{"formula": "ordered Cd₀.₂₅Mg₀.₅Zn₀.₂₅O", "sg": "Amm2", "case": "+2.4% (001) biaxial strain, out-of-plane dimension fixed", "xc": "PBEsol", "energy relative to the unstrained cell [meV/atom]": 11.40, "mean in-plane stress, positive in tension [GPa]": 5.631}
{"formula": "ordered Mg₀.₅Cd₀.₅S₀.₅Se₀.₅", "sg": "R3m", "case": "under uniaxial strain of +2.25% in the [11-20] direction, other dimensions fixed", "xc": "PET-OMat-S+D3(BJ) (machine-learned potential)", "energy relative to the unstrained cell [meV/atom]": 3.187, "uniaxial stress, positive in tension [GPa]": 1.740}
{"formula": "MnCoPdNi", "sg": "Pmmm", "case": "-0.5% biaxial strain in the (001) plane", "xc": "MACE-MPA-0 (machine-learned potential)", "energy relative to the unstrained cell [meV/atom]": 0.416, "mean in-plane stress, positive in tension [GPa]": -1.050}
{"formula": "ordered CdS₀.₁₂₅Se₀.₈₇₅", "sg": "Pm", "case": "sheared by +4.5% between the [100] and [001] axes", "xc": "PBEsol", "energy relative to the unstrained cell [meV/atom]": 2.305, "shear stress [GPa]": 0.587}
{"formula": "ordered Ga₀.₅Al₀.₅P₀.₅Sb₀.₅", "sg": "R3m", "case": "ε_biax = -1.5% in the (10-10) plane", "xc": "PBEsol", "energy relative to the unstrained cell [meV/atom]": 4.746, "mean in-plane stress, positive in tension [GPa]": -2.120}
{"formula": "ordered In₀.₇₅Ga₀.₂₅Te₀.₈₇₅S₀.₁₂₅", "sg": "Amm2", "case": "under uniaxial strain of +2% in the [100] direction, other dimensions fixed", "xc": "PBE", "energy relative to the unstrained cell [meV/atom]": 2.073, "uniaxial stress, positive in tension [GPa]": 1.082}
{"formula": "antifluorite Na₂O", "case": "sheared by +3% between the [001] and [110] axes", "xc": "MACE-MPA-0 (machine-learned potential)", "energy relative to the unstrained cell [meV/atom]": 0.826, "shear stress [GPa]": 0.606}
{"formula": "AlAsGa₂Sb₂", "sg": "P3m1", "case": "ε_biax = +1% in the (0001) plane", "xc": "LDA", "energy relative to the unstrained cell [meV/atom]": 2.120, "mean in-plane stress, positive in tension [GPa]": 1.276}
{"formula": "BiIn₂SbTe₆", "sg": "R3m", "case": "ε_biax = -2% in the (001) plane", "xc": "SevenNet-0+D3(BJ) (machine-learned potential)", "energy relative to the unstrained cell [meV/atom]": 4.125, "mean in-plane stress, positive in tension [GPa]": -1.071}
{"formula": "C₇GeSi₇Sn", "sg": "P3m1", "case": "under uniaxial strain of +1% in the [0001] direction, other dimensions fixed", "xc": "MACE-MPA-0 (machine-learned potential)", "energy relative to the unstrained cell [meV/atom]": 0.874, "uniaxial stress, positive in tension [GPa]": 2.165}
{"formula": "AgCuIn₄", "sg": "I422", "case": "+2% uniaxial deformation along [001]", "xc": "vdW-DF-C09", "remark": "doubtful", "energy relative to the unstrained cell [meV/atom]": 1.244}
{"formula": "MnP-type NiSi", "sg": "Pnma", "case": "ε_biax = +1.6% in the (001) plane", "xc": "GFN1-xTB (tight binding)", "remark": "doubtful: it relaxed to a cell whose proportions differ from the given one's by over 8%", "energy relative to the unstrained cell [meV/atom]": 2.691, "mean in-plane stress, positive in tension [GPa]": 1.909}
{"formula": "ReO3-type O₃W", "case": "ε_biax = +1% in the (001) plane", "xc": "PET-OMAD-S (machine-learned potential)", "energy relative to the unstrained cell [meV/atom]": 5.417, "mean in-plane stress, positive in tension [GPa]": 6.127}
{"formula": "rutile SnO2", "sg": "P42/mnm", "case": "+2.25% shear strain between [100] and [001]", "xc": "PBE+D3(BJ)", "energy relative to the unstrained cell [meV/atom]": 1.541, "shear stress [GPa]": 1.707}
{"formula": "AgO", "sg": "P4₂/mmc", "case": "ε_biax = -0.75% in the (001) plane", "xc": "PET-OMat-S (machine-learned potential)", "energy relative to the unstrained cell [meV/atom]": 0.452, "mean in-plane stress, positive in tension [GPa]": -0.641}
{"formula": "AlF₄K", "sg": "I-4m2", "case": "sheared by +1.5% between the [100] and [001] axes", "xc": "PBE", "energy relative to the unstrained cell [meV/atom]": 0.030, "shear stress [GPa]": 0.024}
{"formula": "AlB₂P₃", "sg": "P3m1", "case": "-0.5% uniaxial deformation along [0001]", "xc": "PET-OMAD-S (machine-learned potential)", "energy relative to the unstrained cell [meV/atom]": 0.270, "uniaxial stress, positive in tension [GPa]": -1.288}
{"formula": "AlCdInO₄", "sg": "R3m", "case": "+1.6% (11-20) biaxial strain, out-of-plane dimension fixed", "xc": "PBEsol", "energy relative to the unstrained cell [meV/atom]": 6.706, "mean in-plane stress, positive in tension [GPa]": 5.645}
{"formula": "columbite O₂Ti", "case": "-1.5% uniaxial deformation along [001]", "xc": "SevenNet-l3i5+D3(BJ) (machine-learned potential)", "energy relative to the unstrained cell [meV/atom]": 1.631, "uniaxial stress, positive in tension [GPa]": -3.346}
{"formula": "YCrO3", "sg": "Pnma", "case": "+1% biaxial strain in the (100) plane", "xc": "MACE-MPA-0+D3(BJ) (machine-learned potential)", "remark": "not the ground state", "energy relative to the unstrained cell [meV/atom]": 2.033, "mean in-plane stress, positive in tension [GPa]": 2.859}
{"formula": "GeSb₂Te₄", "sg": "R-3m", "case": "-1% uniaxial deformation along [1-100]", "xc": "SevenNet-l3i5 (machine-learned potential)", "energy relative to the unstrained cell [meV/atom]": 0.225, "uniaxial stress, positive in tension [GPa]": -0.262}
{"formula": "KRb3Ni2O4", "sg": "Amm2", "case": "+2.4% biaxial strain in the (001) plane", "xc": "SevenNet-l3i5 (machine-learned potential)", "energy relative to the unstrained cell [meV/atom]": 3.426, "mean in-plane stress, positive in tension [GPa]": 0.952}
{"formula": "ordered Ba₀.₅Sr₀.₅HfO₃", "sg": "Pmm2", "case": "ε_biax = +2% in the (100) plane", "xc": "SevenNet-l3i5+D3(BJ) (machine-learned potential)", "energy relative to the unstrained cell [meV/atom]": 12.68, "mean in-plane stress, positive in tension [GPa]": 6.700}
{"formula": "FeNbO₆Pb₂", "sg": "P4/mmm", "case": "+1.6% (001) biaxial strain, out-of-plane dimension fixed", "xc": "MACE-MPA-0 (machine-learned potential)", "energy relative to the unstrained cell [meV/atom]": 7.893, "mean in-plane stress, positive in tension [GPa]": 5.670}
{"formula": "Ag₄CuInSn₂", "sg": "Pm", "case": "ε_biax = -2% in the (010) plane", "xc": "r2SCAN", "remark": "doubtful", "energy relative to the unstrained cell [meV/atom]": 4.496}
{"formula": "2H-CSi", "sg": "P6₃mc", "case": "ε_biax = +1.5% in the (0001) plane", "xc": "PET-OMat-S (machine-learned potential)", "energy relative to the unstrained cell [meV/atom]": 8.310, "mean in-plane stress, positive in tension [GPa]": 8.198}
{"formula": "HfGe2SiO8", "sg": "Pm", "case": "-1.6% biaxial strain in the (001) plane", "xc": "PBEsol", "energy relative to the unstrained cell [meV/atom]": 5.840, "mean in-plane stress, positive in tension [GPa]": -5.971}
{"formula": "InAlSb2", "sg": "P-4m2", "case": "-2.25% biaxial strain in the (001) plane", "xc": "PBEsol", "energy relative to the unstrained cell [meV/atom]": 7.919, "mean in-plane stress, positive in tension [GPa]": -1.695}
{"formula": "AlN", "case": "under uniaxial strain of +1.5% in the [11-20] direction, other dimensions fixed", "xc": "MEAM (force field)", "energy relative to the unstrained cell [meV/atom]": 2.295, "uniaxial stress, positive in tension [GPa]": 4.465}
{"formula": "Bi₂GeTe₄", "sg": "R3m", "case": "ε_biax = -1.5% in the (0001) plane", "xc": "GFN1-xTB (tight binding)", "energy relative to the unstrained cell [meV/atom]": 2.293, "mean in-plane stress, positive in tension [GPa]": -0.864}
{"formula": "cubic AlF₃", "case": "+2% (001) biaxial strain, out-of-plane dimension fixed", "xc": "LDA", "energy relative to the unstrained cell [meV/atom]": 10.12, "mean in-plane stress, positive in tension [GPa]": 6.864}
{"formula": "Cu2Sb-type Mn₂Sb", "case": "ε_biax = -1.6% in the (001) plane", "xc": "SevenNet-l3i5 (machine-learned potential)", "energy relative to the unstrained cell [meV/atom]": 5.020, "mean in-plane stress, positive in tension [GPa]": -3.099}